Simulation summary

Formula	System	Theory	Remark	Solute segregation energy from its most stable site in bulk Mo to the most favourable segregation site (negative for exothermic segregation) [eV]
F-doped Σ9 (114)[1-10] symmetric tilt grain boundary in bcc Mo	1.19 solute atoms per nm²	PBEsol	the same calculation in r2SCAN missed its lab check	-2.66